[LDA] ordered Hf2Nb0.5Ta2.5Si3 (space group P3) (remark: doubtful: the average over energy may be far from the value at the Fermi level itself, and can even change the other way): D(E) averaged from about 0.4 eV below to about 0.4 eV above EF = 0.678 states/eV per atom
[revPBE] In4Ga2As3Sb3 (space group Amm2), at 6 GPa: D(E) averaged from about 0.4 eV below to about 0.4 eV above EF = 0.307 states/eV per atom
[PBEsol] HfTa2Nb2C5 (space group P1), ordered, space group P1: D(E) averaged from about 0.4 eV below to about 0.4 eV above EF = 0.311 states/eV per atom, relative energy vs. Cm ordering = -2.578 meV per atom
[PBE+D3(BJ)] WSeTe (space group Pm), biaxial ε∥ = -1%, (001) plane: D(E) averaged from about 0.4 eV below to about 0.4 eV above EF = 0.289 states/eV per atom, E_strain = 2.719 meV per atom, direction-averaged in-plane stress σip (positive for tension) = -1.957 GPa
[LDA] Nb8C5N (space group Cmmm): D(E) averaged from about 0.4 eV below to about 0.4 eV above EF = 0.416 states/eV per atom
[PBEsol] LaNi3 (space group R-3m) (remark: doubtful): D(E) averaged from about 0.4 eV below to about 0.4 eV above EF = 0.821 states/eV per atom
[PBEsol] Mo5CrN6 (space group C2/m), biaxial ε∥ = -3%, (001) plane: D(E) averaged from about 0.4 eV below to about 0.4 eV above EF = 0.546 states/eV per atom, E_strain = 41.69 meV per atom, direction-averaged in-plane stress σip (positive for tension) = -23.84 GPa
[PBE+D3(BJ)] Al3B5P8 (space group P3m1): D(E) averaged from about 0.4 eV below to about 0.4 eV above EF = 0.210 states/eV per atom